Simulation summary

[DFT (PBEsol)] wurtzite aluminum nitride, silicon at the nitrogen position, charge +1, 2 unpaired electrons (remark: from a small supercell, whose images affect the defect strongly): Si-Al bond length (2 nearest Al atoms) = 2.30 Å, interatomic distance r(Si–Al) to the 3rd closest Al atom = 2.30 Å, interatomic distance r(Si–Al) to the 4th closest Al atom = 2.30 Å